First-principles data

Calculations on Cm ScAl3N4(010) on P63mc MoN(11-20) with r2SCAN+rVV10 (remark: this method missed its lab check) yield an out-of-plane high-frequency dielectric constant of the film of 4.80.